Computed values

At the a collision-limit estimate on PBE0-D3(BJ) level, the gas-phase reaction SnCl3(SH) → SnCl3 + SH (remark: not checked against measurements) shows a maximum possible log10 k∞ at 200 °C, k∞ in s⁻¹ of -12.9, a maximum possible log10 k∞ at 300 °C, k∞ in s⁻¹ of -7.6 and a maximum possible log10 k∞ at 400 °C, k∞ in s⁻¹ of -3.9. According to a collision-limit estimate on PBE0-D3(BJ), the gas-phase reaction MgCp(iPr) → MgCp + iPr (remark: not checked against measurements) has a maximum possible log10 k∞ at 200 °C, k∞ in s⁻¹ of -3.9, a maximum possible log10 k∞ at 300 °C, k∞ in s⁻¹ of -0.1 and a maximum possible log10 k∞ at 400 °C, k∞ in s⁻¹ of 2.7. At the a collision-limit estimate on ωB97M(2)//PBE0-D3(BJ) level, the gas-phase reaction Zn(hfac)2 → Zn(hfac) + hfac (hfac: hexafluoroacetylacetonato) (remark: not checked against measurements) shows a maximum possible log10 k∞ at 200 °C, k∞ in s⁻¹ of -26.8, a maximum possible log10 k∞ at 300 °C, k∞ in s⁻¹ of -18.3 and a maximum possible log10 k∞ at 400 °C, k∞ in s⁻¹ of -12.3. At the a collision-limit estimate on r2SCAN-D4//PBE0-D3(BJ) level, the gas-phase reaction AlH2 → AlH + H (remark: not checked against measurements) shows a maximum possible log10 k∞ at 200 °C, k∞ in s⁻¹ of -10.2, a maximum possible log10 k∞ at 300 °C, k∞ in s⁻¹ of -5.7 and a maximum possible log10 k∞ at 400 °C, k∞ in s⁻¹ of -2.6. According to a collision-limit estimate on r2SCAN-D4//PBE0-D3(BJ), the gas-phase reaction Ir(acac)(cod) → Ir(acac) + cod (acac: acetylacetonato, cod: 1,5-cyclooctadiene) (remark: not checked against measurements) has a maximum possible log10 k∞ at 200 °C, k∞ in s⁻¹ of -33.7, a maximum possible log10 k∞ at 300 °C, k∞ in s⁻¹ of -24.2 and a maximum possible log10 k∞ at 400 °C, k∞ in s⁻¹ of -17.5. According to a collision-limit estimate on r2SCAN-D4//PBE0-D3(BJ), the gas-phase reaction YF → Y + F (remark: not checked against measurements) has a maximum possible log10 k∞ at 200 °C, k∞ in s⁻¹ of -57.5, a maximum possible log10 k∞ at 300 °C, k∞ in s⁻¹ of -44.7 and a maximum possible log10 k∞ at 400 °C, k∞ in s⁻¹ of -35.7. According to a collision-limit estimate on r2SCAN-D4//PBE0-D3(BJ), the gas-phase reaction ZrCl3(StBu) → ZrCl3 + StBu (remark: not checked against measurements) has a maximum possible log10 k∞ at 200 °C, k∞ in s⁻¹ of -19.6, a maximum possible log10 k∞ at 300 °C, k∞ in s⁻¹ of -12.8 and a maximum possible log10 k∞ at 400 °C, k∞ in s⁻¹ of -8.1. According to a collision-limit estimate on r2SCAN-D4//PBE0-D3(BJ), the gas-phase reaction LaCl2(OEt) → LaCl2 + OEt (remark: not checked against measurements) has a maximum possible log10 k∞ at 200 °C, k∞ in s⁻¹ of -32.8, a maximum possible log10 k∞ at 300 °C, k∞ in s⁻¹ of -23.7 and a maximum possible log10 k∞ at 400 °C, k∞ in s⁻¹ of -17.3.